Calculated properties

At the HSE06 on r2SCAN geometries level, an O atom (bonded to 1 In, 1 Ga and 1 Zn; 2.97 Å from the defect) at an O vacancy (charge +2; the missing O was bonded to 2 In and 1 Ga; nearest metals Ga at 1.7 Å, In at 2.5 Å, In at 2.7 Å, Zn at 3.1 Å and In at 3.4 Å) in InGaZnO₄ (amorphous, low density, 4.75 g/cm³) (remark: such values missed their lab check; a learned potential made the glass) shows a ¹⁷O quadrupole coupling C_Q (eQV_zz/h) of 4.81 MHz.